Computed values

r²SCAN gives La3Ni4Ge4 [Immm, orthorhombic] an enthalpy of formation of -0.74 eV atom⁻¹.

r²SCAN gives a (10-13) slab of YHfCoAs2 [P63mc, hexagonal] (non-spin-polarized) (remark: may be polar) a surface energy of 1.57 J/m^2.

r²SCAN gives a (001) slab of Fe5Co4Ge [C2/m, monoclinic] a surface energy of 2.47 J/m^2.

r2SCAN+DMFT at 600 K with no U on the anions predicts that BaNi2(AsO4)2 [R-3, rhombohedral] has an absorption coefficient at a wavelength of 633 nm from dynamical mean-field theory of 0.0 per μm and a R(633 nm) from DMFT of 10 %.

r²SCAN predicts that a (105) slab of Sc4HfN5 [Immm, orthorhombic] has a surface energy of 1.47 J/m^2.

strained cells' levels (r2SCAN, without spin-orbit coupling) gives Na2UTeO7 [Imma, orthorhombic] (temperature: 900, bands: hse06, carriers: electrons, doping: 19) a conduction-band deformation potential of 1.3 eV.

r²SCAN gives ScGe2 [Cmcm, orthorhombic] an incompressibility of 86 GPa.

r²SCAN gives a (013) slab of Mn3FeGe2 [Amm2, orthorhombic] a surface energy of 1.16 J/m^2.